Computed values

With r²SCAN+rVV10, we obtain for CsRbNa₂ZrO₄ [No. 46] a density of 4.02 g/cm³, an energy above competing phases of 59 meV/atom and a cohesive energy of 4.61 eV/atom. Calculations on Mg₂Si₃O₈ [No. 12] with r2SCAN yield a density of 3.69 g/cm³, an energy above competing phases of 125 meV/atom and a cohesive energy of 6.02 eV/atom. Calculations on Cu₃Mg₂SbO₆ [No. 182] (NM calculation) with r2SCAN yield a density of 5.35 g/cm³ and a cohesive energy of 4.58 eV/atom. With r²SCAN+rVV10, we obtain for K₂La₅In₂Te₆ [No. 164] a density of 5.55 g/cm³, an energy above competing phases of -14 meV/atom, a cohesive energy of 4.46 eV/atom and a states at Fermi level of 0.14 per eV per atom. With r2SCAN, we obtain for Ti6N7 [R-3] a density of 4.94 g/cm³, an energy above competing phases of 4 meV/atom, a cohesive energy of 6.57 eV/atom and a states at Fermi level of 0.33 per eV per atom. With r2SCAN, we obtain for LaCeN₃ [No. 63] a density of 7.01 g/cm³, an energy above competing phases of -20 meV/atom, a cohesive energy of 5.84 eV/atom and a states at Fermi level of 0.18 per eV per atom. Calculations on HfSn [No. 63] with r2SCAN yield a density of 10.93 g/cm³, a cohesive energy of 5.06 eV/atom and a states at Fermi level of 0.436 per eV per atom. With PBEsol, we obtain for Tl₂TeO₆ [No. 136] a density of 8.64 g/cm³, an energy above competing phases of 40 meV/atom and a states at Fermi level of 0.07 per eV per atom. With HSEsol, we obtain for Ba₃₁CaTi₇SiN₃₂ [No. 1] a density of 5.87 g/cm³ and an energy above competing phases of 64 meV/atom. With r2SCAN, we obtain for BaCa(O₂)₂ [No. 14] a density of 4.45 g/cm³, an energy above competing phases of 76 meV/atom and a cohesive energy of 4.63 eV/atom. Calculations on Ca₁₁Co₈PdGe₁₂O₄₈ [No. 5] with r²SCAN+U yield a density of 4.73 g/cm³ and an energy above competing phases of 29 meV/atom. Calculations on Ni(BF4)F [Pnma] with r²SCAN+U+rVV10 yield a density of 3.46 g/cm³ and an energy above competing phases of -7 meV/atom. With r2SCAN, we obtain for CaNbBO [No. 63] a density of 5.20 g/cm³, an energy above competing phases of 292 meV/atom, a cohesive energy of 6.13 eV/atom and a states at Fermi level of 0.13 per eV per atom. Calculations on GeSbTe₃ [No. 160] with r²SCAN+rVV10 yield a density of 6.38 g/cm³, an energy above competing phases of 44 meV/atom, a cohesive energy of 2.94 eV/atom and a states at Fermi level of 0.52 per eV per atom. Experiment gives ReTe2 (orthorhombic, Pbca) a density of 9.712 g/cm³ (X-ray density). With r²SCAN+rVV10, we obtain for rhenium ditelluride (ReTe₂) [No. 2] a density of 9.36 g/cm³, an energy above competing phases of 64 meV/atom and a cohesive energy of 4.35 eV/atom. Calculations on Ca₅Ta₄O₁₅ [No. 150] with r2SCAN yield a density of 6.44 g/cm³, an energy above competing phases of 22 meV/atom and a cohesive energy of 6.85 eV/atom. Calculations on Na₃Ga₃As₄O₁₂ [No. 220] with r2SCAN yield a density of 3.42 g/cm³, an energy above competing phases of -4 meV/atom and a cohesive energy of 4.35 eV/atom. With PBEsol, we obtain for Pd4GaAl4 [R-3m] a density of 7.39 g/cm³, an energy above competing phases of 44 meV/atom and a states at Fermi level of 0.24 per eV per atom. Calculations on Os₄PbSb₁₂ [No. 204] with r2SCAN yield a density of 9.71 g/cm³, an energy above competing phases of 46 meV/atom, a cohesive energy of 3.84 eV/atom and a states at Fermi level of 1.04 per eV per atom. Calculations on cubic SrVO₃ [No. 221] with r2SCAN yield a density of 5.47 g/cm³, a cohesive energy of 6.02 eV/atom and a states at Fermi level of 0.275 per eV per atom. With r2SCAN, we obtain for Co₃Ni₁₂Bi [No. 123] a density of 9.91 g/cm³, an energy above competing phases of 107 meV/atom, a cohesive energy of 4.42 eV/atom and a states at Fermi level of 1.03 per eV per atom. With r2SCAN, we obtain for Ag₃TaS₄ [No. 218] a density of 5.88 g/cm³, an energy above competing phases of 85 meV/atom and a cohesive energy of 4.04 eV/atom. Calculations on LaScS₃ [No. 62] with r2SCAN yield a density of 4.29 g/cm³, an energy above competing phases of 33 meV/atom and a cohesive energy of 5.71 eV/atom. With r2SCAN, we obtain for Er4WN4 [I4/m] a density of 11.76 g/cm³, an energy above competing phases of 353 meV/atom and a states at Fermi level of 0.40 per eV per atom.